crystal	space group	functional	remark	result
InSbSe	No. 8	r²SCAN+rVV10	-	elastic constant (C44) 14.2 GPa; elastic constant (C55) 10.5 GPa; elastic constant (C66) 9.6 GPa; elastic constant (C15) 2.1 GPa; elastic constant (C25) -4.3 GPa; elastic constant (C35) -6.1 GPa
Y2AuAs	No. 63	r2SCAN	-	elastic constant (C44) 42.4 GPa; elastic constant (C55) 61.9 GPa; elastic constant (C66) 7.1 GPa
Ba3ScP3	No. 62	r²SCAN+rVV10	-	elastic constant (C44) 26.0 GPa; elastic constant (C55) 21.5 GPa; elastic constant (C66) 15.4 GPa
BaAgInBi2	No. 119	r²SCAN+rVV10	elastically unstable	elastic constant (C11) 70.4 GPa; elastic constant (C12) 15.8 GPa; elastic constant (C13) 35.4 GPa; elastic constant (C33) 64.8 GPa; elastic constant (C44) -6.3 GPa; elastic constant (C66) 10.7 GPa